formula & case & functional & result \\
\hline
polar orthorhombic (Pca21) ZrO2 with Gd on 6.25% of the cation sites and compensating vacancies on 1.56% of the O sites & (111) film at +1% biaxial strain, one quasi-random Zr30Gd2O63 cell & r2SCAN+rVV10 & mean Bader charge on Gd atoms 2.22 e; mean Bader charge on Zr atoms 2.69 e; mean Bader charge on O atoms -1.35 e \\
vacancy-compensated Gd-doped Pca2₁ Hf0.5Zr0.5O2, Gd on 6.25% of cation sites and vacancies on 1.56% of O sites & cell and ions relaxed to zero stress, single Hf15Zr15Gd2O63 SQS cell & r2SCAN+rVV10 & mean Bader charge on Gd atoms 2.20 e; mean Bader charge on Hf atoms 2.73 e; mean Bader charge on Zr atoms 2.68 e; mean Bader charge on O atoms -1.36 e \\